Computed values

crystal  system  theory  remark  result
bare β-Si3N4(0001)  surface Si atom (bonded to 3 N, and to F of the adsorbate; 0.2 Å below the adsorbate-free surface's top heavy atom; Si-N 1.68 to 1.75 Å, Si-adsorbate F 1.57 Å; one of 3 alike) beside reacted SF6 (split into F2S (on N) and 4 × F (on Si)), coverage 0.67 per nm²  r2SCAN ΔSCF on r2SCAN+rVV10 geometries  its lab check passed, but had no case like this; the surface is metastable, as it has a lower form; other products may be lower  Si 2p3/2 BE (vs. E_vac of the adsorbate-free surface, one-point calibration to experiment) 107.36 eV; Si 2p3/2 CLS relative to the substrate component 0.55 eV; initial-state contribution to the Si 2p3/2 core-level shift relative to the substrate peak 0.16 eV; Si 2p3/2 XPS shift due to final-state effects, measured from the substrate's own peak 0.39 eV
bare NiSi(010), in the setting Pnma, whose b is the shortest axis  Si atom (bonded to 4 I, and to Si of the surface) of intact adsorbed SiI4, coverage 0.89 per nm²  r2SCAN ΔSCF on r2SCAN+rVV10 geometries  its lab check passed, but had no case like this; the thin slab distorts; the surface is metastable, as it has a lower form; partly dissociated, with a bond stretched by over 18%; at best metastable, as a reacted form is lower  Si 2p3/2 BE (vs. EF, one-point calibration to experiment) 100.77 eV; Si 2p3/2 CLS relative to the substrate component 1.21 eV; initial-state contribution to the Si 2p3/2 core-level shift relative to the substrate peak 1.58 eV; Si 2p3/2 XPS shift due to final-state effects, measured from the substrate's own peak -0.37 eV
Si(100)-(2×1), with one F on each dimer atom  surface Si atom (bonded to F and 2 Si, and to C of the adsorbate; 1.3 Å below the adsorbate-free surface's top heavy atom) beside reacted hexafluoroacetylacetone (enol) (inserted into a surface Si-Si bond), coverage 0.85 per nm²  HSE06 ΔSCF on r2SCAN+rVV10 geometries  its lab check passed, but had no case like this; other products may be lower  Si 2p3/2 BE (vs. E_vac of the adsorbate-free surface, one-point calibration to experiment) 107.28 eV; Si 2p3/2 CLS relative to the substrate component 1.56 eV
α-cristobalite SiO2(101) with 2.4 OSiMe3 and 2.4 OH per nm²  surface Si atom (bonded to O and 2 C, and to S of the adsorbate; 1.4 Å below the adsorbate-free surface's top heavy atom) beside reacted atomic S (turned into CH3S (with CH3 from the slab, on Si)), coverage 0.61 per nm²  HSE06 ΔSCF on r2SCAN+rVV10 geometries  its lab check passed, but had no case like this; one of several forms of this termination; other products may be lower  Si 2p3/2 BE (vs. E_vac of the adsorbate-free surface, one-point calibration to experiment) 106.04 eV; Si 2p3/2 CLS relative to the substrate component -1.83 eV
structurally distorted (100)-oriented cubic TaN with a bare surface  Si atom (bonded to 2 H and N, and to N of the surface) of intact adsorbed trisilylamine, coverage 0.65 per nm²  RPBE ΔSCF on r2SCAN+rVV10 geometries  its lab check passed, but had no case like this; the thin slab distorts; the surface is metastable, as it has a lower form; the slab is probably too thin, so it may be 0.4 eV off; at best metastable, as a reacted form is lower; a bond of the surface opens  Si 2p3/2 BE (vs. EF, one-point calibration to experiment) 101.49 eV
bare, unpassivated (001) surface of the C54 polymorph of TiSi₂  surface Si atom (bonded to 4 Ti and 3 Si, and to Zn of the adsorbate; level with the adsorbate-free surface's top heavy atom; one of 2 alike) beside intact adsorbed ZnMe2, coverage 0.64 per nm²  r2SCAN ΔSCF on r2SCAN+rVV10 geometries  its lab check passed, but had no case like this; the thin slab distorts; the surface is metastable, as it has a lower form  Si 2p3/2 BE (vs. EF, one-point calibration to experiment) 98.96 eV; Si 2p3/2 CLS relative to the substrate component -0.01 eV; initial-state contribution to the Si 2p3/2 core-level shift relative to the substrate peak 0.10 eV; Si 2p3/2 XPS shift due to final-state effects, measured from the substrate's own peak -0.11 eV
clean GaN(10-10)  Si atom (bonded to N and 3 C) of intact adsorbed SiMe3(NMe2), coverage 1.01 per nm²  r2SCAN ΔSCF on r2SCAN+rVV10 geometries  its lab check passed, but had no case like this; at best metastable, as a reacted form is lower  Si 2p3/2 BE (vs. E_vac of the adsorbate-free surface, one-point calibration to experiment) 106.18 eV
hydroxylated α-Al2O3(0001), with 5.1 terminal OH and 5.1 bridging OH per nm²  Si atom (in C3H9Si; bonded to 3 C, and to O of the surface) of the adsorbed product of the step O-H* + SiMe3(NMe2) → O-SiMe3* + HNMe2, coverage 0.73 per nm²  HSE06 ΔSCF on r2SCAN+rVV10 geometries  its lab check passed, but had no case like this; the product may have lower forms  Si 2p3/2 BE (vs. E_vac of the adsorbate-free surface, one-point calibration to experiment) 105.75 eV